Computed values

Calculations on AlCo₂Nb₂Sb [I4̄2d, #122] with DFT (r2SCAN) yield an average electron effective mass of 0.36 m_0.
With r2SCAN+rVV10, we obtain for Cs8Br3Cl4F [C2/m] an average electron effective mass of 0.41 m_0.